SrVSi₂O₇ (Cmcm, No. 63), phosphorus substitutional on oxygen (site 4 of 4), 1-in-28 replacement by r2SCAN+rVV10 → net spin magnetization integrated over the cell 3 Bohr magnetons, max. atomic spin moment m_s 0.779 Bohr magnetons
ZnN₂H₄Te (P2₁, No. 4), neutral hydrogen vacancy (site 4 of 4), 32-atom supercell by DFT (PBEsol) → net spin magnetization integrated over the cell 1 Bohr magnetons
InCrS₃, phosphorus substitutional on sulfur (next to 1 Cr and 2 In) in a sheet, 1-in-12 replacement by DFT (r2SCAN) → net spin magnetization integrated over the cell 11 Bohr magnetons, max. atomic spin moment m_s 2.904 Bohr magnetons
CuSiO₃ (copper(II) metasilicate) (Pmma, No. 51), bismuth substitutional on silicon, 1-in-6 replacement by BEEF-vdW (remark: not the ground state; doubtful: the cell isn't fully relaxed) → net spin magnetization integrated over the cell 5 Bohr magnetons, max. atomic spin moment m_s 0.612 Bohr magnetons
TiS3 (P21/m), Li substituting for S (site 3 of 3), 1 in 24 by rVV10 → net spin magnetization integrated over the cell 1.001 Bohr magnetons, max. atomic spin moment m_s 0.240 Bohr magnetons
Na₂NiCrF₇ (Imma, No. 74), neutral nickel on the chromium site, 44-atom supercell by DFT (PBEsol) (remark: not the ground state; doubtful: the moment doesn't fit the electron count, so bands are partly filled on this k-mesh) → net spin magnetization integrated over the cell 18.36 Bohr magnetons, max. atomic spin moment m_s 2.436 Bohr magnetons
LiCa₄B₃N₆ (Im3̄m, No. 229), neutral boron vacancy, 28-atom supercell by DFT (PBEsol) → net spin magnetization integrated over the cell 1 Bohr magnetons, max. atomic spin moment m_s 0.282 Bohr magnetons
EuH₂C₂O₆ (Amm2, No. 38), silicon substitutional on carbon (site 1 of 3), 1-in-8 replacement by GAM → net spin magnetization integrated over the cell 24 Bohr magnetons, max. atomic spin moment m_s 6.287 Bohr magnetons
ZnInNO (Pmc21), Cd substituting for In, 1 in 8 by BEEF-vdW (remark: doubtful: the moment doesn't fit the electron count, so bands are partly filled on this k-mesh) → net spin magnetization integrated over the cell 0.674 Bohr magnetons, max. atomic spin moment m_s 0.116 Bohr magnetons
KNaCu₂Te₂ (P3̄m1, No. 164), antimony substitutional on tellurium, 1-in-8 replacement by DFT (PBEsol) (remark: doubtful) → net spin magnetization integrated over the cell 0.238 Bohr magnetons, max. atomic spin moment m_s 0.027 Bohr magnetons
Li2BaAs2 (I4/mmm), Mg substituting for Li, 1 in 18 by DFT (r2SCAN) (remark: doubtful) → net spin magnetization integrated over the cell 1 Bohr magnetons
GaAl3PAs3 (Pmm2), neutral As vacancy (next to 4 Al), 32-atom cell by DFT (PBEsol) (remark: doubtful: the moment doesn't fit the electron count, so bands are partly filled on this k-mesh) → net spin magnetization integrated over the cell 0.704 Bohr magnetons, max. atomic spin moment m_s 0.076 Bohr magnetons